Computed values

compound, space group, case, theory, remark, result
CoCu, C2/m, "(100) surface, 8.2 Å film", DFT-PBEsol, -, density of states within about 0.2 eV of the Fermi energy 0.973 states/eV per atom; spin polarization P close to the Fermi level -68.20 %; largest local magnetic moment (spin contribution) 1.711 μ_B
ZrTiGe2, R-3m, "(11-20) surface, 3.8 Å film", DFT-PBE, -, density of states within about 0.2 eV of the Fermi energy 0.917 states/eV per atom
HfZrC2 (hafnium zirconium carbide), P4/mmm, "(110) face, 7.0 Å thick film", LDA (VWN), -, density of states within about 0.2 eV of the Fermi energy 0.207 states/eV per atom
AgAl3, P-6m2, "(11-20) surface, 4.3 Å film", DFT-r2SCAN, doubtful, density of states within about 0.2 eV of the Fermi energy 0.320 states/eV per atom
CoAl, Pmmn, -, DFT-PBE, -, density of states within about 0.2 eV of the Fermi energy 0.879 states/eV per atom; average Fermi velocity 2.101 10⁵ m/s; spin polarization P close to the Fermi level -13.91 %; largest local magnetic moment (spin contribution) 0.145 μ_B
CoNiAs2 (cobalt nickel arsenide), P-3m1, "(11-20) face, 7.2 Å thick film", DFT-r2SCAN, -, density of states within about 0.2 eV of the Fermi energy 0.557 states/eV per atom
Zr2CN (110) surface, P4/mmm, 9.2 Å thick film, DFT (LDA), -, density of states within about 0.2 eV of the Fermi energy 0.208 states/eV per atom
intermetallic TiTaCoAl3 (010) surface, Amm2, 5.5 Å thick film, DFT-PBEsol, -, density of states within about 0.2 eV of the Fermi energy 0.875 states/eV per atom
intermetallic CuNiAl (100) surface, I4mm, 7.4 Å thick film, DFT-PBEsol, doubtful, density of states within about 0.2 eV of the Fermi energy 0.615 states/eV per atom
intermetallic CoCuAl2, P4/mmm, -, rev-vdW-DF2, -, density of states within about 0.2 eV of the Fermi energy 0.475 states/eV per atom; average Fermi velocity 4.475 10⁵ m/s; largest local magnetic moment (spin contribution) 0.000 μ_B
FeB-type titanium monosilicide (001) surface, Pnma, 7.5 Å thick film, WC, -, density of states within about 0.2 eV of the Fermi energy 1.058 states/eV per atom
intermetallic SrZn2Ag, P4/mmm, -, RPBE, -, density of states within about 0.2 eV of the Fermi energy 0.534 states/eV per atom; average Fermi velocity 5.157 10⁵ m/s
bcc molybdenum (110) surface, -, 11.2 Å thick film, DFT (LDA), -, density of states within about 0.2 eV of the Fermi energy 0.793 states/eV per atom
Rh3Si2 (rhodium silicide), P-3m1, -, DFT-PBEsol, -, density of states within about 0.2 eV of the Fermi energy 0.244 states/eV per atom
intermetallic RhPt (110) surface, P4/mmm, 7.7 Å thick film, revPBE, -, density of states within about 0.2 eV of the Fermi energy 1.635 states/eV per atom
Re2C, P63/mmc, "(10-10) surface, 5.0 Å film", DFT-PBEsol, -, density of states within about 0.2 eV of the Fermi energy 0.657 states/eV per atom